Calculated properties

Task: estimate the HSE06 result for the Ge<sub>i</sub><sup>0</sup> defect in GeSi<sub>2</sub> [Pmna] (24-atom simulation cell, Si-rich chemical potentials) (remark: doubtful: it includes the strain energy of another functional's geometry).
Answer: ΔE<sub>f</sub> 4.21 eV

Q: What does PBEsol give for Mg substituting for Tl in Fr2TlRhF6 [Fm-3m] (1 in 4)?
A: The ΔE<sub>sub</sub> is -0.85 eV.

Q: What does r2SCAN give for the (11-20) surface of Hf<sub>2</sub>ZrN<sub>2</sub> [R3m] (d<sub>slab</sub> = 11.2 Å)?
A: The electron work function is 3.44 eV.

Task: estimate the HSE06 result for the (010) surface of FrRbCu<sub>2</sub>Te<sub>2</sub> [Cm] (d<sub>slab</sub> = 4.3 Å).
Answer: calculated E<sub>gap</sub> 2.38 eV

Q: What does PBEsol give for CuAgBiO<sub>4</sub> [P-1]?
A: The E<sub>f</sub> is -0.70 eV per atom.

Q: What does rev-vdW-DF2 give for InAl<sub>2</sub>PSb<sub>2</sub> [P3m1] (remark: doubtful: it includes the strain energy of another functional's geometry)?
A: The E<sub>f</sub> is -0.15 eV per atom.

Q: What does HSE06 give for SrRh<sub>5</sub>P<sub>2</sub> [Immm]?
A: The calculated E<sub>gap</sub> is 0.00 eV.

Q: What does PBEsol give for the Al<sub>Sn</sub> defect (7-fold site) in Ru<sub>3</sub>Sn<sub>7</sub> [Im-3m] (1/28 substitution) (remark: doubtful)?
A: The ΔE<sub>sub</sub> is 0.19 eV.

Task: estimate the PBEsol result for the (001) surface of Ti<sub>2</sub>CrCN<sub>2</sub> [Immm] (d<sub>slab</sub> = 13.3 Å).
Answer: total magnetic moment per atom 0.33 μB per atom

Task: estimate the vdW-DF-cx result for ordered Ca<sub>3</sub>Ga<sub>0.5</sub>Al<sub>0.5</sub> [I4/mmm].
Answer: DOS near E<sub>F</sub> (about ±0.2 eV) 0.770 states/eV per atom

Q: What does HSE06 give for the (100) surface of InGaWO6 [P-421m] (7.0 Å film) (remark: doubtful: the cells may differ in a second way, such as a distortion that only some of them made, so their differences needn't come from the stated change)?
A: The calculated minimum direct band gap is 4.065 eV.

Task: estimate the PBEsol result for the (11-20) surface of TiNbAlN [P-6m2] (7.5 Å film).
Answer: γ<sub>surf</sub> 2.47 J/m^2

Q: What does r²SCAN-L give for the Pb<sub>As</sub> defect in Pd<sub>3</sub>As [P1] (1/8 substitution)?
A: The DOS near E<sub>F</sub> (about ±0.4 eV) is 0.452 states/eV per atom.

Task: estimate the LDA result for the (001) surface of Zr<sub>2</sub>TiO<sub>6</sub> [P4<sub>2</sub>/mnm] (d<sub>slab</sub> = 14.1 Å) (remark: doubtful: it includes the strain energy of another functional's geometry).
Answer: γ<sub>surf</sub> 2.17 J/m^2

Task: estimate the HSE06 result for a film with its surfaces parallel to the (001) planes of TiTaSn (thickness: approx. 7 Å).
Answer: calculated E<sub>gap</sub> 0.00 eV

Q: What does PBEsol give for Eu2ZnCu3Ga4 [Cm]?
A: The total magnetic moment per atom is 1.38 μB per atom.

Q: What does HSE06 give for the v<sub>Ca</sub><sup>0</sup> defect (9-fold site) in Ca<sub>3</sub>Mg<sub>2</sub>Cu<sub>2</sub>P<sub>4</sub> [P-3m1] (supercell size: 33 atoms)?
A: The calculated max. energy gap near E<sub>F</sub> is 0.924 eV and the calculated E<sub>LUMO</sub> − E<sub>HOMO</sub> is 0.000 eV.

Task: estimate the LDA result for the Sn<sub>Ti</sub> defect in L12 titanium trialuminide [Pm-3m] (1/8 substitution).
Answer: DOS near E<sub>F</sub> (about ±0.4 eV) 0.560 states/eV per atom

Task: estimate the PET-MAD-S 1.6 (machine-learned potential) result for ordered Mg<sub>2</sub>Hf<sub>0.25</sub>Zr<sub>0.75</sub>Pb [I4/mmm].
Answer: E<sub>f</sub> -0.15 eV per atom

Q: What does PET-MAD-S 1.6+D3(BJ) (machine-learned potential) give for H<sub>3</sub>SeBr [R3m] (remark: doubtful: it relaxed to a cell whose proportions differ from the given one's by over 8%)?
A: The volume is 16.3 Å³/atom.

Task: estimate the r2SCAN result for the v<sub>As</sub><sup>0</sup> defect (site 2 of 2) in Ga<sub>6</sub>P<sub>2</sub>As<sub>3</sub>Sb [Pmm2] (supercell size: 24 atoms).
Answer: calculated E<sub>LUMO</sub> − E<sub>HOMO</sub> 0.000 eV

Q: What does optB88-vdW give for an atomically thin sheet of TaPtSe<sub>2</sub>Te<sub>2</sub> [Pm] (2-layer) (remark: doubtful: the average over energy may be far from the value at the Fermi level itself, and can even change the other way)?
A: The DOS near E<sub>F</sub> (about ±0.2 eV) is 0.576 states/eV per atom.

Task: estimate the PBEsol result for the (11-20) surface of SmPdP [P6<sub>3</sub>/mmc] (d<sub>slab</sub> = 8.3 Å).
Answer: DOS near E<sub>F</sub> (about ±0.2 eV) 2.942 states/eV per atom, spin polarization near the Fermi level 87.69 % and largest on-site spin moment 5.501 μ_B

Task: estimate the HSE06 result for the (101) surface of V4MoIr5 [P4/mmm] (8.1 Å film).
Answer: DOS near E<sub>F</sub> (about ±0.2 eV) 0.610 states/eV per atom